First-principles data

Crystal & Space group & Functional & Result \\
\hline
LaYO$_2$ & R-3m & r2SCAN meta-GGA & volumetric mass density 5.13 g/cm3; decomposition energy (negative if stable) 132 meV/atom; electronic density of states at the Fermi level N(E$_F$) 0.15 per eV per atom \\
K2Ca(CO3)2 & R-3m & rev-vdW-DF2 & heat of formation -2.15 eV per atom \\
MgZn7O8 & P3m1 & r2SCAN meta-GGA & modulus of rigidity 43 GPa; E 117 GPa \\
Ca2Si3O8 & C2/m & r2SCAN meta-GGA & κ$_L$ along a at room temperature (BTE, r2SCAN) 4.07 W/(m·K); component of the lattice thermal conductivity tensor along b at room temperature (DFT-r2SCAN, BTE) 2.84 W/(m·K); lattice thermal conductivity along [001] at room temperature obtained by solving the BTE with r2SCAN force constants 6.41 W/(m·K); phonon mean free path at 50% cumulative lattice thermal conductivity at room temperature (BTE, r2SCAN) 8.5 nm; κ$_L$ (avg., isotopically pure, 300 K, r2SCAN-BTE) 4.35 W/(m·K); r2SCAN BTE 4ph share of heat-carrying phonon scattering at room temperature 24.1 % \\